First-principles data

With vdW-DF-cx, we obtain for CsK₂Cl₃ [#164] a bulk modulus B_0 of 16 GPa.

With MACE-MPA-0 (machine-learned potential), we obtain for BaSi4O9 [C2] a bulk modulus B_0 of 142 GPa.